Within DFT (LDA), the Pd-Cd compound Pd₂Cd₃ [P3̄m1, no. 164] (on the lattice of Pd2In3) is found to have a DOS near E_F (about ±0.2 eV) of 0.377 states/eV per atom. Within DFT-PBE, Sc₂GaN₃ (scandium gallium nitride) [I4/mmm, no. 139] (-4.5% uniaxial strain along [001]) is found to have a calculated energy gap of 0.35 eV. Within DFT (r2SCAN), the Ti-Ta-Al compound TiTaAl₂ [P4/mmm, no. 123] is found to have a Debye temperature derived from elastic moduli of 436.1 K. TaCo3 [Pm-3m] (on the lattice of TaIr3) was studied in vdW-DF2, where its DOS near E_F (about ±0.2 eV) equals 1.060 states/eV per atom, its ⟨v_F⟩ equals 2.021 10⁵ m/s, its spin polarization P close to the Fermi level equals -88.98 % and its largest local spin magnetic moment μ_spin equals 0.746 μB.